First-principles data

Crystal & Space group & System & Theory & Remark & Result & lab value \\
\hline
BaGe2 & P-3m1 & - & r2SCAN & - & density ρ 5.611 g cm⁻³; mean NN distance 2.848 Å; cell length a 4.242 Å; unit cell dimension c 5.367 Å; mean interatomic distance between germanium and its 3 nearest neighbouring atoms 2.620 Å & BaGe2 (orthorhombic BaSi2 type, Pnma): density = 5.14 g/cm³ \\
Zr$_8$NiPtGa$_2$ & P422, no. 89 & - & r2SCAN & - & cell length a 6.674 Å; unit cell dimension c 5.361 Å; density ρ 7.809 g cm⁻³; mean NN distance 2.758 Å; mean interatomic distance between gallium and its 10 nearest neighbouring atoms 2.842 Å & - \\
CsAg$_2$IBrCl & Amm2, no. 38 & superlattice period 1 + 1 & r2SCAN & - & formation energy from the elements -1.05 eV/atom & - \\
Ni$_2$ZrTi & C2/m, no. 12 & superlattice period 2 + 2 & PBEsol & - & mean interatomic distance between titanium and its 7 nearest neighbouring atoms 2.575 Å; mean interatomic distance between zirconium and its 7 nearest neighbouring atoms 2.643 Å & - \\
LiBa$_2$CuO$_4$ & P4/mmm, no. 123 & - & RPA@r2SCAN & - & formation energy from the elements -2.03 eV/atom & - \\
SrPd2Al & Pmmn & - & SCAN & doubtful: it includes the strain energy of another functional's geometry & formation energy from the elements -0.87 eV/atom & - \\
ScZrP$_2$ & R$\bar{3}$m, no. 166 & - & PBEsol & - & density of electronic states g(E) within roughly 0.4 eV on either side of the Fermi level 0.358 states/eV per atom & - \\
CoIn$_2$ & P4/mmm, no. 123 & - & r2SCAN & - & density ρ 8.306 g cm⁻³; mean NN distance 2.660 Å; cell length a 4.456 Å; unit cell dimension c 2.905 Å; mean interatomic distance between cobalt and its 10 nearest neighbouring atoms 2.709 Å & CoIn2 (CuMg2 type, Fddd): density = 8.68 g/cm³ \\
LaCuO$_3$ & R$\bar{3}$c, no. 167 & - & r2SCAN & - & density of electronic states g(E) within roughly 0.4 eV on either side of the Fermi level 0.245 states/eV per atom & - \\
Tl$_2$Ag$_2$SeS & P4mm, no. 99 & superlattice period 1 + 1 & r2SCAN & - & average electron effective mass 0.18 m_e & - \\
HfZrCuAgSn$_4$ & Pm, no. 6 & superlattice period 2 + 2 & r2SCAN & - & density of electronic states g(E) within roughly 0.4 eV on either side of the Fermi level 0.404 states/eV per atom & - \\
InGaP$_2$ & Cmmm, no. 65 & superlattice period 3 + 3 & SCAN+rVV10 & - & calculated bandgap energy 1.39 eV & Ga0.5In0.5P (alloy, F-43m): band gap = 1.9 eV (298 K, direct, random alloy (disordered Ga/In)) \\
germanium monophosphide & - & 2D form, parallel-stacked bilayer, P on top of P & HSE06+D3 & - & conduction band minimum below the vacuum level 4.22 eV & - \\
Cd$_2$SiGeN$_4$ & I$\bar{4}$, no. 82 & superlattice period 3 + 3 & LDA & doubtful: it includes the strain energy of another functional's geometry & formation energy from the elements -0.74 eV/atom & - \\
Cu4TiGeSe6 & Cm & - & PBEsol & - & formation energy from the elements -0.37 eV/atom & - \\
PtAuNiGa & P4/nmm, no. 129 & superlattice period 1 + 1 & HSE06 & - & density of electronic states g(E) within roughly 0.4 eV on either side of the Fermi level 0.330 states/eV per atom & - \\
La$_2$AlFeO$_6$ & R$\bar{3}$m, no. 166 & superlattice period 2 + 2 & vdW-DF2 & - & density of electronic states g(E) within roughly 0.4 eV on either side of the Fermi level 0.339 states/eV per atom; spin polarisation in the vicinity of the Fermi level -50.58 %; largest single-site spin moment (m$_{max}$) 2.333 μ_B & - \\
MgAsP & I212121 & 1 + 1 superlattice & r2SCAN & - & atomic volume 22.7 Å^3/atom & - \\
Pt$_4$CoNi & P4/mmm, no. 123 & superlattice period 1 + 1 & HSE06 & - & density of electronic states g(E) within roughly 0.4 eV on either side of the Fermi level 0.358 states/eV per atom; spin polarisation in the vicinity of the Fermi level -15.44 %; largest single-site spin moment (m$_{max}$) 2.364 μ_B & - \\
LiMgYAg & Pmm2, no. 25 & superlattice period 4 + 4 & r2SCAN & - & density ρ 4.361 g cm⁻³; mean NN distance 3.008 Å; cell length a 4.936 Å; lattice constant b 4.995 Å; unit cell dimension c 14.08 Å; mean interatomic distance between magnesium and its 8 nearest neighbouring atoms 3.061 Å & - \\
3C-carborundum & F$\bar{4}$3m, no. 216 & - & PBEsol & - & orientationally averaged effective hole mass (harmonic average) 0.492 m_e & hole mass = 0.45 m_e (3C) \\
ScInN$_2$ & P$\bar{4}$2$_1$m, no. 113 & superlattice period 2 + 2 & r2SCAN & - & threshold energy for strong absorption (10 per micrometer) 3.129 eV; spectral reflectance at 589 nm 20.99 %; real refractive index (589 nm) 2.691; extinction coefficient κ (λ = 589 nm) 0.007; real refractive index (193 nm) 2.305; extinction coefficient κ (λ = 193 nm) 1.913 & - \\
Li$_2$TaNbO$_4$ & P$\bar{6}$m2, no. 187 & superlattice period 1 + 1 & HSE06 & - & calculated bandgap energy 2.35 eV & - \\
Ti$_2$Tc$_2$NiPdAl$_2$ & P$\bar{4}$m2, no. 115 & superlattice period 2 + 2 & r2SCAN & - & density ρ 7.603 g cm⁻³; mean NN distance 2.617 Å; cell length a 4.290 Å; unit cell dimension c 12.12 Å; mean interatomic distance between palladium and its 8 nearest neighbouring atoms 2.645 Å; mean interatomic distance between nickel and its 8 nearest neighbouring atoms 2.607 Å & - \\